crystal; symmetry; case; method; remark; result
α-quartz silicon(IV) oxide; P3₂21; Sc_Si, charge state -1; r²SCAN; "such values missed their lab check; the frozen core may make Si's shifts 10 to 20% too large"; Si 2p ΔBE (initial state, defective minus perfect crystal, 4-atom average at 3.2 Å from the defect center) -1.41 eV
wurtzite-type Al₀.₈₃Sc₀.₁₇N with gallium substituted on 50% of the cation sites; -; zero pressure, one Ga₂₄Al₁₆Sc₈N₄₈ SQS; GGA-PBEsol; -; "static k value perpendicular to the c-axis at fixed strain 10.08; static relative permittivity εr along c at constant strain 11.88"
shorted metal-ferroelectric-metal structure of Pca2_1 Hf₀.₅Zr₀.₅O₂(001) with W(110) as top and bottom electrodes; -; 8 cation planes thick, ordered alloy, bcc W strained to fit the film, abrupt single-domain model, polarization counted from cubic fluorite, with Ta in place of all the outermost cations and 1/2 O added for each outermost cation at its top interface, polarized away from the top interface; r²SCAN+rVV10; not checked against measurements; ratio of the out-of-plane polarization in the middle of the film to that of the bulk 100 %
F at the (10-12)[1-210] symmetric tilt grain boundary of hcp Ru; -; Γ = 1/0.69 atoms/nm²; r²SCAN; not checked against measurements; solute segregation energy at the as-cleaved fracture surface, no redistribution to more stable sites, relative to a substitutional site in bulk Ru (negative means attraction to the surface) -4.02 eV
Ru_Si in δ-Ni₂Si(100) (Ni termination, depth 3.5 Å); -; b < a < c setting; rev-vdW-DF2; "this method missed its lab check on pure metals; the clean slab may be magnetic; metastable, as a structure with a displaced host atom lies lower"; substitutional energy of Ru at the Si site (μ_Ru and μ_Si from the pure solids) 3.15 eV
monoclinic P21/c Hf₀.₅Zr₀.₅O₂ doped with 12.5% Te on the cation sites; -; zero pressure, one Hf₁₄Zr₁₄Te₄O₆₄ SQS; r²SCAN+rVV10; not checked against measurements; orientationally averaged ε∞ 4.97
amorphous In-Ga oxide (In:Ga = 1:5); -; O atom (bonded to 3 Ga at 1.84 to 2.24 Å), defect-free, quenched sample 2; HSE06 on r²SCAN geometries; "such values missed their lab check; a learned potential made the glass"; NQCC C_Q for ¹⁷O 5.09 MHz
NF₂ + Cl channel of gas-phase NF₂Cl dissociation; -; -; r²SCAN-D4//ωB97X-D3(BJ); not checked against measurements; 0 K bond dissociation energy 1.44 eV
As dangling bond (backed by two Ga and one As) near the interface of Al2O3 on As-terminated GaAs(001); -; 1.2 Å deep in GaAs, measured from interface 2, its As-terminated (001) bottom face adjoining Al₂O₃; TASK; "one site in one model; shallow levels aren't counted"; sole stable charge state within the GaAs band gap -1 e
H-covered Si(001)-2×1, strained by −1.5% in its plane; -; "reaction Si3H8(g) + H* → SiH3* + Si2H6(g) (exchange with a surface group; the molecule's Si atom gives one of its own H atoms to the leaving group, and takes the surface's) at a surface Si atom, 2.29 nm² cell"; ωB97M-V//r²SCAN+rVV10 with a CCSD(T) cluster correction; not checked against measurements; "reactant adsorption energy (negative if bound) -0.58 eV; reaction energy after desorption of the gaseous product, relative to the separated reactants -0.28 eV; reaction energy from separated reactants to adsorbed products, before desorption -0.69 eV; energy needed to release the adsorbed product into the gas phase 0.41 eV"
amorphous WO₃ slab with a surface OH density of 4.1 per nm², modeling the native oxide on tungsten; -; "bis(ethylcyclopentadienyl)ruthenium adsorbed on a full inhibitor layer of butylphosphonic acid (bound by BuPO3H2 + OH* → PC4H10O3* + H2O; 1.4 per nm²), less one molecule per cell,, 10 Pa gas pressure, 1.46 nm² cell"; transition-state theory on rev-vdW-DF2//r²SCAN+rVV10; "not checked against measurements; one patch of a glass that a learned potential made; with estimated vibrations"; log10 of the equilibrium fractional coverage of the molecular (non-dissociated) precursor state at 250 °C, ignoring its reactions -3.8
interstitial O in amorphous In-Ga-Zn oxide (In:Ga:Zn = 5:1:6); -; mean over sites, Fermi level at the conduction band minimum, against ½O2; DD-PBE0; "a learned potential made the glass; not checked against measurements, and a related check on crystals missed"; "defect formation energy E^f[X^q] for q = 0 0.79 eV; defect formation energy E^f[X^q] for q = -2 -1.24 eV"
AlH(CH₃)(ads) → Al(CH₃)(ads) + H(ads) on Al-terminated Al₃Ti(110); -; -; rev-vdW-DF2; -; "transition-state Al–H bond length for the bond being broken 2.33 Å; magnitude of the TS imaginary frequency with the slab atoms held fixed 380 1/cm; Q_ads^TS (Bader, net) -0.76 e; ZPVE correction to the forward barrier height -0.06 eV"
the reaction CH3* → CH2* + H* on Ni(111); -; -; harmonic transition-state theory on RPBE//rev-vdW-DF2; -; "log10 of the rate constant of the forward reaction in s⁻¹ at 200 °C 6.7; log10 of the rate constant of the forward reaction in s⁻¹ at 300 °C 7.9; log10 of the rate constant of the forward reaction in s⁻¹ at 400 °C 8.7; log10 of the reverse rate coefficient in s⁻¹ per surface site at 300 °C, for unit coverages of the reacting species 8.2"
AlN(0001) fully covered by NH₂ and NH₃ in a 3:1 ratio, one per top Al site; -; reaction N-H* + HfCpCl3 → N-HfCl3* + CpH (HfCpCl3 = trichloro(cyclopentadienyl)hafnium), in-plane cell area 1.00 nm²; optB88-vdW//r²SCAN+rVV10; "not checked against measurements; the polar slab has an unscreened field"; "reaction energy from the separated reactants to the adsorbed products -1.19 eV; overall energy change of reaction from isolated reactants to isolated products -0.74 eV; energy cost of desorbing the volatile by-product 0.44 eV"
NiBe (nickel beryllide); Pm-3m; -; TASK; "not checked against measurements; the lattice has imaginary phonons at 295 K in one or more functionals"; "total Fermi surface area, summed over both spins 41.5 Å⁻²; mean Fermi velocity vF 6.96 ×10⁵ m/s; DOS at EF 0.598 states/(eV atom)"